{"compound": "Ag5CuSn2", "space_group": "Pmm2", "method": "PBE+D3", "remark": "doubtful: it includes the strain energy of another functional's geometry", "energy of formation [eV/atom]": 0.01}
{"compound": "GaBP2", "space_group": "R3m", "system": "biaxially strained by -4.5% in the (0001) plane", "method": "PBEsol", "remark": "without LO-TO splitting", "top optical phonon [cm-1]": 720}